Crystal; Case; Method; Shortest bond from adsorbate O to surface Ni [Å]; Largest Δd(O-H) on adsorption [Å]
OH adsorbed on the clean Ni(111) surface; adsorbed without dissociation, 1.20/nm²; r2SCAN+rVV10; 1.95; -0.011